DFT results

compound & symmetry & functional & result \\
\hline
TmCu4Ag & F-43m & r²SCAN & formation energy from the elements -0.26 eV/atom \\
Föppl-structure lithium peroxide & - & harmonic phonons in HSE06 (as a correction to r2SCAN's) & HSE06 rms displacement of Li along one axis at 298 K 0.111 Å; lithium phonon band centre (HSE06 hybrid functional) 402 cm-1 \\